First-principles data

compound & space group & case & functional & remark & result \\
\hline
Pd-In compound Pd3In7 & Im-3m, #229 & (110)-oriented surface, terminated by a half-occupied layer of In over Pd & r2SCAN & - & E_vac − E_F 4.11 eV \\
P2Pd3S8 & P-3m1, #164 & point defect H_{i} & HSE06 & - & (+1/0) defect level above the top of the valence band 1.94 eV; donor ionization energy (+1/0) 0.66 eV; acceptor ionization energy (0/-1) 2.02 eV; (0/-1) defect level below the bottom of the conduction band 0.57 eV \\
CsCl-type HoRh & - & (100)-oriented surface, terminated by a half-occupied layer of Rh over Ho & r2SCAN & - & half the trace of the surface stress tensor (tensile positive) -0.9 N/m \\
Sr4Ti4O11 (strontium titanium oxide) & Amm2, #38 & (111)-oriented surface, terminated by a half-occupied layer of Ti over O & r2SCAN & - & E_vac − E_F 2.37 eV \\
CsNiBr3 (cesium nickel bromide) & P6_3/mmc, #194 & (10-10)-oriented surface, terminated by Cs over Br & r2SCAN+U+rVV10 & - & half the trace of the surface stress tensor (tensile positive) 0.0 N/m \\
CaLaGa3S7 (calcium lanthanum gallium sulfide) & P2_1, #4 & point defect Mg_{Ga}, 2a (0.51, 0.15, 0.76) & r2SCAN with HSE06 band edges & - & luminescence band width at 300 K for capture of an electron by the defect with charge 0 0.48 eV \\
stibiocolumbite (NbO4Sb) & - & excess electron self-trapped as a small polaron & r2SCAN & - & E_trap 0.38 eV; energy level below the conduction band minimum 0.93 eV; distortion energy E_dist 0.55 eV; hopping barrier 0.06 eV \\
bixbyite In2O3 & - & (C_{O}–W_{In}) defect complex & HSE06 & C_O–W_In(+5) has rearranged away from the named sites; the host may rearrange around C_O–W_In(+5); C_O–W_In(+5) may not be converged; a level of C_O–W_In may be missing & pairing energy ((C_{O}–W_{In})⁺⁵ formed from C_{O}⁺² + W_{In}⁺³, > 0 is attractive) -1.59 eV \\